Computed values

According to scalar-relativistic r2SCAN, a pair of neutral F and Te atoms in vacuum (μ < 0 if Te is δ−, lowest-energy electronic solution found) has a dipole moment (1.1 Å apart) of -2.65 D, a dipole moment (1.2 Å apart) of -2.16 D, a dipole moment (1.3 Å apart) of -1.62 D, a dipole moment (1.4 Å apart) of -1.05 D, a dipole moment (1.5 Å apart) of -0.46 D and a dipole moment (1.6 Å apart) of 0.13 D. At the HSE06 on r2SCAN geometries level, an O atom (bonded to 2 Ga and 1 Zn at 1.84 to 1.99 Å) in amorphous 1:3:2 indium-gallium-zinc oxide (sample 7, generated by quenching, no defect introduced) (remark: such values missed their lab check; a learned potential made the glass) shows a quadrupole coupling C_Q of ¹⁷O of 5.68 MHz. At the harmonic transition-state theory on r2SCAN+rVV10//rev-vdW-DF2 level, AlH3F(a) → AlH2F(a) + H(a) on the Al-terminated (110) face of Al3Ti (remark: the same calculation in rev-vdW-DF2 missed its lab check on barriers) shows a log10 of the forward rate constant in s⁻¹ (200 °C) of 12.9, a log10 of the forward rate constant in s⁻¹ (300 °C) of 12.9, a log10 of the forward rate constant in s⁻¹ (400 °C) of 12.9 and a log10 of the backward rate constant in s⁻¹ (300 °C, per site at unit coverages) of 12.0. According to a collision-limit estimate on ωB97M-V//PBE0-D3(BJ), the gas-phase reaction ReO3(NEtMe) → ReO3 + NEtMe (remark: not checked against measurements) has a log10 of an upper bound on the high-pressure rate constant in s⁻¹ (200 °C) of -18.0, a log10 of an upper bound on the high-pressure rate constant in s⁻¹ (300 °C) of -11.5 and a log10 of an upper bound on the high-pressure rate constant in s⁻¹ (400 °C) of -6.9. At the transition-state theory on HSE06-D3(BJ)//r2SCAN+rVV10 level, the reaction GeH4 → GeH3* + H* (with the H going to the surface's O, opening one of the surface's Si-O bonds) on dried amorphous SiO2 with 1.4 × 10¹⁴ free OH/cm² and strained, exposed surface Si (lateral cell area 1.45 nm², under 10 Pa of gas) (remark: r2SCAN+rVV10 missed its lab check on sticking probabilities; one patch of a glass that a learned potential made; the slab has a lower form) shows a Arrhenius activation energy of the reaction from the adsorbed state (250 °C) of 1.27 eV, a log10 of the rate constant of the reaction from the adsorbed state in s⁻¹ (250 °C) of -0.2, a log10 of the reverse rate constant in s⁻¹ (250 °C) of -6.7 and a log10 of the reaction probability per collision (250 °C) of -11.4. According to DFT-LDA, wurtzite AlN with Ca on 8.33% of the cation sites and Hf on 8.33% of the cation sites ((0001) film at -1% biaxial strain, one quasi-random Al40Ca4Hf4N48 cell) (remark: the same calculation in r2SCAN+rVV10 missed its lab check) has an electromechanical coupling kt² of 8.4 %. At the rev-vdW-DF2 level, SiHF3* dissociation to SiF3* + H* on the CoSi(100) surface exposing both Co and Si (remark: not checked against measurements) shows a reaction energy (each species adsorbed separately) of -0.02 eV. According to r2SCAN + T-matrix and Boltzmann transport, Au on In's site in ZnInGaO4 (R3m) (ordered model, charge +2, no free-carrier scattering, averaged over directions) (remark: this method missed its lab check on dopants that give free carriers; the defect's scattering is probably a little low; the change in the bonds probably reaches beyond the atoms calculated; the real, disordered material conducts heat much less well) has a threshold defect concentration (lowering the lattice thermal conductivity at 300 K by 10%) of 5.6e+19 cm⁻³. According to RPBE//r2SCAN+rVV10, the reaction Si2H6(g) → Si2H5* + H* (dissociative adsorption; Si2H5 goes to the Ge atom and H to the Si atom) at the two atoms of one dimer (bare Ge and bare Si) on clean Ge(001)-2x1 (surface cell area 2.56 nm²) (remark: r2SCAN+rVV10 missed its lab check on barriers) has an activation barrier (from the adsorbed state) of 0.24 eV, a transition-state energy (relative to the separated reactants) of 0.48 eV, a reverse barrier of 1.60 eV and an overall barrier (largest rise from any state to a later one) of 0.48 eV. According to DFT-LDA, rock salt Al0.75Sc0.25N with Lu on 8.33% of the cation sites (stress-free, one quasi-random Al32Sc12Lu4N48 cell) (remark: not checked against measurements) has a lattice constant a of 4.203 Å. At the r2SCAN meta-GGA level, Mn at the Σ9 (114)[1-10] symmetric tilt grain boundary in fcc Cu (substituting for Cu 3.6 Å from the boundary plane, one solute atom per 1.08 nm²) (remark: this method missed its lab check) shows a segregation energy from a substitutional site in bulk Cu (negative if bound) of -0.05 eV. According to HSE06 on r2SCAN geometries, rhombohedral InGaZnO4 (R3m) with Nb substituting for 11.1% of the Ga (1.4×10²¹ dopants per cm³) (gallium and zinc occupying different crystal layers, neutral dopant superlattice, r2SCAN cell parameters of the undoped host, site symmetry m (Cs), SOC excluded) (remark: not checked against measurements; another form is close in energy, and other methods may prefer it) has a magnetic moment per dopant of 1 μB, a magnetic moment on Nb of 0.78 μB and a magnetic moment on Nb's neighbors of 0.04 μB.